{"compound": "Sc2N", "space_group": "R-3m", "method": "r2SCAN", "Bader volume averaged over Sc sites [Å3]": 13.2, "Bader volume averaged over N sites [Å3]": 15.2}
{"compound": "NaHI2O6", "space_group": "C2/c", "method": "r2SCAN", "Bader volume averaged over Na sites [Å3]": 9.5, "Bader volume averaged over H sites [Å3]": 1.2, "Bader volume averaged over I sites [Å3]": 18.1, "Bader volume averaged over O sites [Å3]": 18.2}
{"compound": "calcium selenite (CaSeO3)", "space_group": "P21/c", "method": "r2SCAN+rVV10", "Bader volume averaged over Ca sites [Å3]": 12.3, "Bader volume averaged over Se sites [Å3]": 16.9, "Bader volume averaged over O sites [Å3]": 16.3}
{"compound": "W3CrP8", "space_group": "Cm", "method": "r2SCAN", "Bader volume averaged over W sites [Å3]": 13.1, "Bader volume averaged over Cr sites [Å3]": 9.1, "Bader volume averaged over P sites [Å3]": 15.6}
{"compound": "WNi3", "space_group": "Pmmn", "method": "r2SCAN", "Bader volume averaged over W sites [Å3]": 13.4, "Bader volume averaged over Ni sites [Å3]": 10.9}
{"compound": "SmNiGe2", "space_group": "Cmcm", "method": "r2SCAN", "Bader volume averaged over Sm sites [Å3]": 18.6, "Bader volume averaged over Ni sites [Å3]": 14.2, "Bader volume averaged over Ge sites [Å3]": 19.8}
{"compound": "PbNiTeO6", "space_group": "P-31c", "method": "r2SCAN+U", "Bader volume averaged over Pb sites [Å3]": 13.6, "Bader volume averaged over Ni sites [Å3]": 9.8, "Bader volume averaged over Te sites [Å3]": 8.6, "Bader volume averaged over O sites [Å3]": 12.6}
{"compound": "Y3Bi", "space_group": "P42/n", "method": "r2SCAN+rVV10", "Bader volume averaged over Y sites [Å3]": 26.5, "Bader volume averaged over Bi sites [Å3]": 43.8}